DFT results

Task: estimate the rVV10 result for AsC$_{2}$P$_{3}$V$_{4}$ (space group Pm, monoclinic) (remark: doubtful: the cell and its end members may not have kept one structure).
Answer: V$_{2}$CAs$_{2}$–V$_{2}$CP$_{2}$ mixing energy (R-3m endmembers as reference) 28.64 meV/atom